Computed values

Q: What does PET-MAD-S 1.6+D3(BJ) (machine-learned potential) give for MoBa3O6 [R-3]?
A: The V/N is 18.2 Å³/atom.